* InHf3N2 (P63/mmc), face: (0 0 1): DFT-r2SCAN surface energy of the lowest termination of (001) 1.02 J/m², work function of the lowest termination of (001) 3.96 eV
* stannite-type CuZn<sub>2</sub>InSe<sub>4</sub>: r2SCAN+rVV10 surface energy of the lowest termination of (001) 0.639 J/m²